First-principles data

## amorphous InGaZnO4, O atom (bonded to 2 Ga and 1 Zn at 1.85 to 2.00 Å), defect-free, quenched sample 6
r2SCAN with semicore states results
remark: such values missed their lab check; a learned potential made the glass
¹⁷O QCC (C_Q): 4.79 MHz